Calculated properties

When the lead hafnium zirconium sulfide Pb4HfZr3S12 (Pm, No. 6) is calculated with MACE-MPA-0 (machine-learned potential), the bulk modulus is 30 GPa.